First-principles data

At the r2SCAN meta-GGA level, ZrB2 (P6/mmm) (AlB2-type structure, in shear on (0001) along [1-100], other stresses relaxed) shows a distance between the Zr-B neighbours that the load stretches most (at 17.5% shear strain) of 2.824 Å and a distance between the Zr-B neighbours that the load stretches most (at 21% shear strain) of 2.887 Å.